With r2SCAN on PBEsol geometries, we obtain for randomly distributed substitutional Ir on Co sites in cobalt disilicide (CoSi2) (Fm-3m) (12.1 per 100 lattice sites, or 36% of the Co sites) (remark: a cell changed shape, which a film might not allow) a density of states at the Fermi level of 0.27 states/(eV atom).

With PBEsol on rescaled r2SCAN geometries, we obtain for an isolated [100] nanowire with a diameter of 0.46 nm, made of ditungsten nitride (W2N) (I41/amd) (6 atoms per repeat, as W4N2) (remark: run without spin, though it may be magnetic) a density of states at the Fermi level of 1.09 states/(eV atom).

With r2SCAN, we obtain for an isolated [100] nanowire with a diameter of 0.74 nm, made of tantalum nitride (TaN) (Fm-3m) (18 atoms per repeat, as Ta9N9) a density of states at the Fermi level of 0.216 states/(eV atom).

With r2SCAN on PBEsol geometries, we obtain for randomly distributed O interstitials in titanium monosilicide (TiSi) (Pnma) (12.0 per 100 lattice sites) (remark: a cell changed shape, which a film might not allow) a density of states at the Fermi level of 0.38 states/(eV atom).

Calculations on a suspended (111)-oriented film, 0.69 nm in thickness, of purple plague (AuAl2) (Fm-3m) (6 atomic layers, both faces Al-terminated and cut 0.87 Å above the next Au layer) with RPBE on rescaled r2SCAN geometries yield a density of states at the Fermi level of 0.633 states/(eV atom).

With r2SCAN on rescaled PBEsol geometries, we obtain for a free-standing 0.68 nm thick (111) film of Pt (Fm-3m) (3 atomic layers, with 7.5 Cl atoms/nm² adsorbed in an ordered layer on the top face) a density of states at the Fermi level (per atom of the conductor) of 1.52 states/(eV atom).

With LDA on PBEsol geometries, we obtain for randomly distributed substitutional Ru on W sites in tungsten carbide (WC) (P-6m2) (2.9 per 100 lattice sites, or 6% of the W sites) a density of states at the Fermi level of 0.13 states/(eV atom).